Crystal, Space group, Case, Theory, Specific surface energy [J m⁻²]
(010)-oriented Au₆Ag₅Sn surface, "C2/m, monoclinic", d_slab = 13.1 Å, DFT-PBEsol, 1.12
InGa4Sb5, I-4, "(100) surface, 4.9 Å film", DFT (r2SCAN), 0.82
Ga2Al2NP3, P3m1, "(11-20) surface, 5.5 Å film", DFT-PBEsol, 0.72
NiAs-type AlP, P63/mmc, "(10-10) surface, 12.4 Å film", DFT (r2SCAN), 1.18